r2SCAN+rVV10//rev-vdW-DF2 run on CHOH adsorbate on Ru(0001) with a preadsorbed Me-amd density of 3.1 nm⁻², 1.59 nm² cell, Me-amd: N,N'-dimethylacetamidinate (remark: the same calculation in rev-vdW-DF2 missed its lab check on clean surfaces; an adsorbed state may be short-lived; the clean surface's cell may differ in width) finished: E_ads − E_ads(clean surface), positive if weaker = 0.26 eV
r2SCAN+rVV10 run on amorphous Hf2Si2O5N2, reaction Si-O + H2 → Si-H + H-O of one molecule with one Si-O bond, at one 1.61 Å bond picked for a low transition state, with the attacked Si bonded to 3 O and 1 N, and the leaving O to 1 Si and 1 Hf at an angle of 97° to the bond, at the transition state (remark: a learned potential made the glass; other bonds change too; the attacked bond doesn't fully break; a higher saddle may lie on the way) finished: Bader effective charge of the Si being attacked = 3.18 e, net atomic charge of the leaving O from Bader analysis = -1.48 e, net Bader charge on the reacting molecule's attacking H = -0.58 e, Bader charge on the transferred H atom = 0.60 e
RPBE at r2SCAN's lattice run on beta-SiC, O–O complex (O_C–O_C), polytype 3C, total charge Q = +2, local symmetry Cs finished: avg. O–Si separation (3 Si neighbours, O of the defect nearer to its closest Si) = 1.818 Å, average O–Si bond length (3 bonds) for the defect O atom farther from its nearest Si = 1.873 Å
rev-vdW-DF2 run on vanadium on Mo's site in free-standing monolayer MoSi2N4 (remark: such values missed their lab check) finished: (0/-1) acceptor level above the valence band = 0.49 eV, (0/-1) acceptor level below the conduction band = 1.28 eV, Fermi-level position of the 0/-1 charge-state transition, with the vacuum level as zero = -5.09 eV
PBEsol ΔSCF on HSE06 geometries run on a-HfO2/a-In3GaZn2O8 stack, O atom (bonded to 2 Zn at 1.99 to 2.04 Å, 1 Hf at 2.12 Å and 1 In at 2.22 Å; 2.8 Å from the defect's centre; 1.1 Å into the amorphous In3GaZn2O8 from the interface) at an O vacancy with added NH (charge 0; 0.1 Å into the amorphous In3GaZn2O8 from the interface) in a stack (remark: atoms' shifts narrowly missed their lab check; one small model of the interface; a lower structure may be missing) finished: O 1s binding energy shift with respect to the same atom without the defect = -0.01 eV, ΔEB^initial(O 1s) vs. the same atom without the defect = 0.05 eV, O 1s ΔBE, final-state part (with defect minus without, same atom) = -0.06 eV
r2SCAN+rVV10 run on clean Ge(111)-2x2, adatom model, reaction AlCl3(g) → AlCl2* + Cl* (dissociative adsorption; AlCl2 goes to the Ge rest atom and Cl to the Ge adatom) at an adatom and the nearest rest atom (bare Ge and bare Ge), periodic surface cell, 1.66 nm² finished: change in the pre-reaction adsorption energy on including ZPE = 0.02 eV, zero-point energy correction to the reaction energy from the separated reactants to the product = 0.02 eV
DFT-r2SCAN run on a-InGaZnO (In:Ga:Zn = 5:1:3), O atom (bonded to 1 In, 1 Ga and 2 Zn; 2.81 Å from the defect) at an O vacancy holding one H (charge -1; as H on metal; the missing O was bonded to 2 In, 1 Ga and 1 Zn; nearest metals Ga at 1.8 Å, In at 2.1 Å, In at 2.2 Å, Zn at 2.2 Å and In at 3.5 Å) (remark: such values missed their lab check; a learned potential made the glass; it may ionize in a larger cell; metals trap two of the electrons, and in HSE06 such forms are almost never as stable as charge +1) finished: ¹⁷O quadrupole coupling C_Q (eQV_zz/h) = -3.58 MHz, ηQ = 0.21
rev-vdW-DF2 run on N(ads) on the Sc-terminated (010) face of ScSi, axes c < a < b, the most weakly bound atom of an adsorbed layer of 5.2 N atoms/nm² (3 per cell), with the others left on the surface, most stable site finished: z(N) − z(top atoms of clean surface) = 0.88 Å, nearest-neighbor N–Si distance = 1.76 Å, nearest-neighbor N–Sc distance = 2.14 Å, shortest distance from this nitrogen atom to another nitrogen atom of the layer = 3.26 Å, QTAIM charge of N = -1.80 e
rev-vdW-DF2 run on hydroxylated α-cristobalite SiO2(101) (single silanols, 4.9 OH/nm²), band of the Si-O stretch of OH bonded to Si (mixed with the motion of the slab's own bonds; bend of OH bonded to Si; the higher in wavenumber of 2 such; 2 modes per cell) at the reacting site before the step O-MoCl4* + N2H4 → O-MoCl3(NHNH2)* + HCl (earlier: MoCl5 binds at O-H and loses Cl as HCl), supercell cross-section 1.6 nm² (remark: not checked against measurements) finished: out-of-plane IR intensity per cell = 12 km/mol
RPBE//rev-vdW-DF2 run on AlF2I* → AlF2* + I* on the Al-terminated NiAl(100) surface (remark: this method puts whole depositions too far uphill) finished: surface reaction energy ΔE, each adsorbate in its own cell = -0.15 eV
transition-state theory with Eckart tunneling on PW6B95-D3(BJ)//ωB97X-D3(BJ) run on gas-phase ligand exchange via proton transfer ReCl5 + HN(CH3)2 → Re(N(CH3)2)Cl4 + HCl (remark: the same calculation in ωB97M-V missed its lab check on rates; strong spin-orbit coupling is left out) finished: log10 of the high-pressure-limit rate constant (cm³ molecule⁻¹ s⁻¹) at 100 °C = -16.8, log10 of the high-pressure-limit rate constant (cm³ molecule⁻¹ s⁻¹) at 200 °C = -16.3, log10 of the high-pressure-limit rate constant (cm³ molecule⁻¹ s⁻¹) at 300 °C = -16.0, log10 of the high-pressure-limit rate constant (cm³ molecule⁻¹ s⁻¹) at 400 °C = -15.6
HSE06 on r2SCAN+rVV10 geometries run on wurtzite AlN co-doped with Mg (16.7% of cation sites) and Ti (16.7% of cation sites), (0001) film, biaxial strain ε = -1%, one Al32Mg8Ti8N48 quasirandom cell, lowest-lying unconstrained +P to −P path found, 48 f.u. (remark: not checked against measurements) finished: ΔEsw (switching barrier) = 70.8 meV per formula unit
DFT-r2SCAN run on amorphous Ga-Zn oxide (Ga:Zn = 1:2), Ga atom (bonded to 5 O; 3.61 Å from the defect) at an O vacancy (charge +2; the missing O was bonded to 1 Ga and 2 Zn; nearest metals Zn at 2.3 Å, Zn at 2.6 Å, Ga at 2.9 Å, Zn at 3.1 Å and Zn at 3.1 Å) (remark: such values missed their lab check; a learned potential made the glass) finished: ⁷¹Ga NMR quadrupolar coupling parameter C_Q = 17.8 MHz, ηQ = 0.43
DFT-HSE06 run on Ge vacancy near the GeO2/Ge(001) interface, 5.1 Å into the Ge from interface 1, at a site bonded to 4 Ge (remark: one site in one model) finished: total spin magnetic moment (q = -1) = 1 μB, shortest Ge···Ge separation across the vacancy, charge state -1 = 3.32 Å, Hirshfeld spin moment of the Ge atom carrying the most spin, charge state -1 = 0.14 μB
DFT-r2SCAN run on HfZrO4 (No. 7), O self-interstitial, polar orthorhombic phase, Hf and Zr in alternate (001) planes, charge -2, C1 symmetry, local vibrational mode: the only one (remark: its lab check passed, but had no case like this; may lie within the host's longitudinal optical band) finished: Δω_harm (¹⁶O → ¹⁸O at the defect O) = -3.7 1/cm
DD-r2SCAN run on rutile GeO2, Y replacing Ge, overall spin moment 1 μB when the defect charge is 0, 0 μB when it is -1 (remark: such values missed their lab check) finished: effective vibrational energy ħΩ of the charge 0 state along the 0/-1 configuration coordinate = 29 meV, lattice relaxation energy in charge state -1, starting from the relaxed structure of charge state 0 = 1.51 eV, Huang–Rhys factor S for relaxation in charge state -1 from the geometry of charge state 0 = 40, effective vibrational energy ħΩ of the charge -1 state along the 0/-1 configuration coordinate = 32 meV, full width at half maximum of the emission band at 0 K for electron capture at charge 0 = 0.60 eV
PBE0-D4//rev-vdW-DF2 run on gaseous CuC9H19N2O in the saturated vapor over solid Cu2(C9H19N2O)2 (C9H19N2O has SMILES CCOC(=NC(C)C)[N-]C(C)C), molecular solid crystallizing in P21/c, primitive cell containing 2 formula units (remark: the same calculation in rev-vdW-DF2 missed its lab check on differences between like compounds; melting and decomposition are ignored; this method overstates metal-organics' vapor pressures, on average over tenfold; a very soft mode may overstate the entropy and pressure) finished: vapor mole fraction yi at P_sat = 1 Torr = 7.3e-25
r2SCAN+rVV10//rev-vdW-DF2 run on the reaction C2H4* → 2 CH2* on Al/Cu-terminated θ-CuAl2(101) (remark: the same calculation in rev-vdW-DF2 missed its lab check; the saddle has no imaginary mode on a rigid slab) finished: transition-state energy relative to the adsorbed reactant = 0.60 eV, saddle-point energy with respect to the gaseous reactant = -0.01 eV
harmonic transition-state theory on optB88-vdW//rev-vdW-DF2 run on reaction Ni(tmeda)* → Ni* + tmeda* on Si-terminated NiSi2(111) precovered with 5.2 Cl per nm², 1.15 nm² cell, tmeda: tetramethylethylenediamine (remark: the same calculation in rev-vdW-DF2 missed its lab check on clean surfaces' barriers) finished: 200 °C forward rate constant, log10(k/s⁻¹) = 5.7, 300 °C forward rate constant, log10(k/s⁻¹) = 7.1, 400 °C forward rate constant, log10(k/s⁻¹) = 8.1, log10 kb (s⁻¹ per site, unit coverages) at 300 °C = 9.3
PBEsol on rescaled r2SCAN geometries run on HfN (No. 225), bound I–vacancy pair, with the vacancy on the Hf site,, I with 6 N and 12 Hf neighbors, incl. vacancy formation, μ_I from HI with H2 released, μ_Hf from pure Hf (remark: not checked against measurements) finished: solution energy E_sol excluding zero-point energy = 9.07 eV, solution energy E_sol with r²SCAN ZPE = 9.08 eV
G0W0@ωB97X-D3(BJ)//ωB97X-D3(BJ) run on gaseous Mo(NtBu)Cl2, name: (tert-butylimido)dichloromolybdenum (remark: not checked against measurements) finished: EB of occupied level 7 (numbered from the HOMO, degenerate levels grouped) = 11.9 eV, EB of occupied level 8 (numbered from the HOMO, degenerate levels grouped) = 12.2 eV, EB of occupied level 9 (numbered from the HOMO, degenerate levels grouped) = 12.7 eV, EB of occupied level 10 (numbered from the HOMO, degenerate levels grouped) = 13.1 eV, EB of occupied level 11 (numbered from the HOMO, degenerate levels grouped) = 13.1 eV, EB of occupied level 12 (numbered from the HOMO, degenerate levels grouped) = 13.3 eV
ωB97M-V//r2SCAN+rVV10 run on α-Al2O3(0001), hydroxylated with 5.1 nm⁻² terminal OH and 5.1 nm⁻² bridging OH, reaction O-H* + ZrCp(NMe2)3 → O-Zr(C5H5)(NMe2)2* + HNMe2 (first ligand exchange), periodic surface cell, 1.37 nm² (remark: not checked against measurements; other bonds change too) finished: reaction energy from separated reactants to separated products = -1.43 eV, energy of reaction from isolated reactants to adsorbed products, before any product desorbs = -2.31 eV, E_des of the gaseous product = 0.88 eV
PBE0-D3(BJ) on r2SCAN+rVV10 geometries run on Ta2O5 in the amorphous state, reaction Ta-O + HCl → Ta-Cl + H-O of one molecule with one Ta-O bond, at the bond giving the lowest saddle point located (remark: barely checked against measurements; a learned potential made the glass; probably about 0.2 eV too low, to judge by coupled cluster on molecules; the search is unsure in glasses with a metal; the molecule may have easier ways to react; the attacked bond doesn't fully break; a higher saddle may lie on the way) finished: activation energy relative to the molecule's lowest-energy state next to the bond = 0.26 eV
binary-encounter-Bethe (BEB) theory on G0W0 levels//ωB97X-D3(BJ) run on gaseous Ti(NH2)2, name: diamidotitanium (remark: not checked against measurements) finished: total cross section for ionization by electron impact at 8 eV = 0.253 Å², total cross section for ionization by electron impact at 10 eV = 0.836 Å², total cross section for ionization by electron impact at 12 eV = 1.72 Å², total cross section for ionization by electron impact at 15 eV = 3.17 Å², total cross section for ionization by electron impact at 20 eV = 5.44 Å², total cross section for ionization by electron impact at 30 eV = 8.26 Å²